Simulation summary

DFT (r2SCAN) run on N5ScTi4 [Immm] finished: shear modulus = 193.8 GPa, Young's modulus = 472 GPa
DFT (r2SCAN) run on ordered CdTe0.5Se0.25S0.25 [I-42m] finished: net magnetic moment = 0.00 μB per atom
DFT (r2SCAN) run on ordered MgTe0.5Se0.5 [P-4m2] finished: bulk modulus = 43 GPa
hybrid DFT (HSE06) run on F [Cmce] finished: computed band gap = 6.17 eV